Simulation summary

Q: What does r2SCAN give for the (11-20) face of GaAl2N2P [P3m1] (6.7 Å film)?
A: The ionization energy is 5.21 eV.

Q: What does r²SCAN+D3(BJ) give for the point defect Br_P^× in Zn2PBr [I-42d] (32-atom cell, from the pure elements) (remark: doubtful: it includes the strain energy of another functional's geometry)?
A: The formation energy is 2.88 eV.

Task: estimate the r²SCAN+SOC result for Ga substituting for Zn in Y6RhZn [C2/m] (1 in 4) (remark: doubtful: it includes the strain energy of another functional's geometry).
Answer: substitution energy -0.48 eV

Task: estimate the MACE-MPA-0 (machine-learned potential) result for the point defect Sn_Ti^× in TiSnSe2Te2 [P2/m] (24-atom cell, from the pure elements) (remark: doubtful: it includes the strain energy of another functional's geometry).
Answer: formation energy 2.23 eV

Q: What does r2SCAN give for CsCl-type RuSi [Pm-3m]?
A: The density of states within about 0.4 eV of the Fermi level is 0.148 states/eV per atom.

Q: What does r2SCAN give for the (100) face of RaPo3 [P4/mbm] (4.1 Å film)?
A: The ionization energy is 4.27 eV.

Q: What does LDA give for Ba4SbBr5 [C2/m]?
A: The computed band gap is 1.57 eV.

Q: What does HLE17 give for the point defect Au_Pt (site 1 of 4) in Sc2Pt9Ni [P4/mmm] (1 in 18)?
A: The density of states within about 0.4 eV of the Fermi level is 0.800 states/eV per atom and the spin polarisation near the Fermi level is -16.46 %.

Task: estimate the HISS result for the (010) surface of Y3Sc2AlN6 [C2/m] (14.7 Å film) (remark: doubtful: it includes the strain energy of another functional's geometry).
Answer: surface energy 2.52 J/m2

Q: What does PBEsol give for the point defect Na_Pb (site 3 of 5) in Pb5SnS2Te4 [Pm] (1 in 10)?
A: The substitution energy is -0.53 eV.

Task: estimate the r²SCAN+SOC result for Rh6In3B2Sn2 [P-62m].
Answer: density of states within about 0.4 eV of the Fermi level 0.334 states/eV per atom

Q: What does PBEsol give for BaSrCuAsO [Pm]?
A: The hole mass (harmonic mean over directions) is 0.313 m_e, the shear modulus (Hill average) is 32.66 GPa, the Young's modulus (Hill average) is 82.64 GPa, the highest zone-centre vibration of the computed cell is 426.9 cm⁻¹, the energy of mixing from Ba2CuAsO and Sr2CuAsO in the P21/m structure is 9.435 meV/atom and the Poisson's ratio (Hill average) is 0.265.

Q: What does PBEsol give for Zr4Ag [I4/mmm]?
A: The volume is 21.1 Å³/atom.

Q: What does r2SCAN give for the point defect Sn_Pb (next to 2 S and 4 Se) in Pb7S2Se2Te3 [P-1] (1 in 14)?
A: The lattice constant a is 4.418 Å, the lattice constant b is 10.08 Å, the lattice constant c is 10.80 Å, the mean distance from the doped site to its 6 nearest neighbours is 3.094 Å and the change in volume per atom is 0.842 %.

Q: What does HSE06 give for YCuW2O8 [P2/c]?
A: The computed widest gap near the Fermi level is 2.116 eV and the computed gap between filled and empty levels is 2.116 eV.

Q: What does PBEsol give for Mg2TaN3 [C2/m]?
A: The transverse speed of sound in a polycrystal is 4.431 km/s and the elastic Debye temperature is 668.9 K.

Task: estimate the r2SCAN result for the point defect As_O in NiAs-type barium oxide [P63/mmc] (1 in 24).
Answer: net spin moment of the cell 1 μB

Q: What does PBEsol give for GaB2As3 [Cm] (remark: doubtful: it relaxed to a cell whose proportions differ from the given one's by over 8%)?
A: The shear modulus (Hill average) is 83.95 GPa, the Young's modulus (Hill average) is 200.6 GPa, the Poisson's ratio (Hill average) is 0.195, the longitudinal speed of sound in a polycrystal is 6.410 km/s, the transverse speed of sound in a polycrystal is 3.947 km/s and the elastic Debye temperature is 512.0 K.

Q: What does r2SCAN give for the point defect Cu_Pd^× in Sc4Pt2PdCu [R-3m] (32-atom cell, from the pure elements)?
A: The formation energy is 1.21 eV.

Task: estimate the r2SCAN result for PdCuZnAl [P4mm].
Answer: density of states within about 0.2 eV of the Fermi level 0.270 states/eV per atom and mean Fermi velocity 10.78 10⁵ m/s

Task: estimate the PBEsol result for Ta3Cu2AuZn6 [Cmmm].
Answer: computed band gap 0.00 eV

Q: What does PBEsol give for TiPt3Si6 [P3m1]?
A: The density of states within about 0.2 eV of the Fermi level is 0.406 states/eV per atom, the shear modulus (Hill average) is 49.53 GPa, the Young's modulus (Hill average) is 134.6 GPa, the elastic constant C11 is 196.7 GPa, the elastic constant C12 is 140.3 GPa and the elastic constant C13 is 113.4 GPa.

Task: estimate the PBEsol result for Ti2ZrNi4Si4 [Immm].
Answer: shear modulus (Hill average) 114.3 GPa, Young's modulus (Hill average) 285.2 GPa, highest zone-centre vibration of the computed cell 448.3 cm⁻¹, Poisson's ratio (Hill average) 0.248, longitudinal speed of sound in a polycrystal 7.421 km/s and transverse speed of sound in a polycrystal 4.296 km/s

Task: estimate the MACE-MPA-0 (machine-learned potential) result for BaCa3Zn2N2Sb2 [Pm].
Answer: shear modulus (Hill average) 20.76 GPa, Young's modulus (Hill average) 53.69 GPa, highest zone-centre vibration of the computed cell 555.0 cm⁻¹, energy of mixing from Ca2ZnNSb and Ba2ZnNSb in the P21/m structure 17.43 meV/atom, Poisson's ratio (Hill average) 0.293 and longitudinal speed of sound in a polycrystal 3.921 km/s